{"compound": "Ag6AlGaSr2", "space_group": "C2/m, #12", "method": "r2SCAN", "R at λ = 450 nm [%]": 66, "R at λ = 550 nm [%]": 68, "R at λ = 633 nm [%]": 68, "R at λ = 650 nm [%]": 68}